At the r2SCAN level, IrF₃ in No. 227 (remark: without LO-TO splitting) shows a maximum zone-center phonon frequency (no LO-TO splitting) of 604 cm⁻¹.

At the r2SCAN level, ordered In₀.₅Al₀.₅P in No. 115 shows a mass-specific heat capacity at room temperature of 0.425 J/g·K.

At the HSE06+SOC level, free carriers (electrons) in Ba₂YAuO₆ in No. 225 shows a Seebeck coefficient S at T = 900 K and doping concentration 1e+18 cm⁻³ of -772 uV/K, a Seebeck coefficient S at T = 900 K and doping concentration 1e+19 cm⁻³ of -574 uV/K, a Seebeck coefficient S at T = 900 K and doping concentration 1e+20 cm⁻³ of -376 uV/K and a Seebeck coefficient S at T = 900 K and doping concentration 1e+21 cm⁻³ of -185 uV/K.

At the r2SCAN+rVV10 level, Ba3TaAs3O in Pnma (at 600 K) shows a cubic anharmonic force as a percentage of the harmonic force at classical thermal displacements of 25, a percent 4-phonon contribution to τ⁻¹ of heat-carrying phonons of 10 and a 100 × κ_C/(κ_P + κ_C) of 15.

According to r2SCAN+U, BaNi₂V₂O₈ in No. 148 has a mean onsite force constant of the barium atoms of 63 N/m, a mean onsite force constant of the nickel atoms of 195 N/m, a mean onsite force constant of the vanadium atoms of 779 N/m and a mean onsite force constant of the oxygen atoms of 237 N/m.

According to r2SCAN, AgBi₂RuO₆ in No. 146 (evaluated at temperature T = 300 K) has a median mean free path of heat-carrying phonons of 10 nm, a median speed of heat-carrying phonons of 1.7 km/s and a median relaxation time of heat-carrying phonons of 4.3 ps.

According to r2SCAN+rVV10, γ′-GaSe in No. 166 has a distance between nearest gallium atoms of 2.42 Å and a minimum Ga–Se interatomic distance of 2.46 Å.

According to r2SCAN+U, MnTiO₃ in No. 63 has a one-dimensional r.m.s. amplitude of vibration of manganese atoms at 298 K of 0.092 Å, a one-dimensional r.m.s. amplitude of vibration of titanium atoms at 298 K of 0.084 Å and a one-dimensional r.m.s. amplitude of vibration of oxygen atoms at 298 K of 0.115 Å.

According to r2SCAN+U, Ba₂Zn₂Ga₂Cr₇Sn₂O₂₂ in No. 164 (evaluated at temperature T = 600 K) has a median phonon group velocity (heat-carrying modes, minimum-κ direction) of 2.2 km/s and a median relaxation time τ of the heat carriers in the most thermally resistive direction of 13 ps.

At the HSE06+SOC level, BaYAuTeSe2 in Cmcm shows an undoped electrical conductivity over relaxation time at 900 K of 0.0011 ×10¹⁸ per Ω m s.

At the r2SCAN level, CuSi₂P₃ in No. 9 shows an rms vibrational amplitude of P in the a direction at 298 K of 0.075 Å, an RMS atomic displacement (P, b axis, 298 K) of 0.075 Å and a 298 K rms displacement ⟨u_c²⟩^(1/2) of phosphorus atoms of 0.076 Å.

At the r2SCAN+rVV10 level, LaTeCl in No. 129 (evaluated at temperature T = 300 K) shows a lattice thermal conductivity of 4.2 W/m-K, a κ_lat without phonon-isotope scattering of 4.3 W/m-K, a lattice thermal conductivity of a polycrystal with 100 nm grains of 3.3 W/m-K, a lattice thermal diffusivity (D_lat) of 3.0 mm²/s, a C_V per unit volume of 1.41 MJ/(m³ K) and a heat-capacity-weighted anharmonic phonon linewidth as a percentage of frequency of 1.6.